Simulation summary

compound  space group  system  theory  remark  result
orthorhombic LiSrAs  Pnma, No. 62  -  LDA  doubtful: it includes the strain energy of another functional's geometry  energy of formation -1.09 eV per atom
tetragonal Pt2Ni3Al5  P4/mmm, No. 123  -  BLYP  -  density of states within about 0.2 eV of the Fermi level 0.374 states/eV per atom
(010) monoclinic SrLaO4 surface  Cm, No. 8  8.1 Å thick film  r2SCAN+D3(BJ)-ATM  -  work function 4.46 eV
Ag2PdSn  P-6m2  (11-20) surface, 9.0 Å film  r2SCAN  -  surface energy 0.57 J/m²
(101) tetragonal Lu2Cu2In surface  P4/mbm, No. 127  9.8 Å thick film  BEEF-vdW  doubtful  density of states within about 0.2 eV of the Fermi level 0.700 states/eV per atom
monoclinic tricalcium divanadate (Ca3V2O8)  C2/m, No. 12  Co_{V} center, 1 in every 8 substituted  GAM  -  net spin moment of the cell 3.999 μB; largest spin moment on one atom 2.308 μB
Sc2InS  R3m  -  MACE-MPA-0 (machine-learned potential)  -  energy of formation -1.14 eV per atom
rhombohedral uranyl difluoride (UO2F2)  R-3m, No. 166  sheet, 4-layer-thick film  rVV10  -  electron affinity 6.78 eV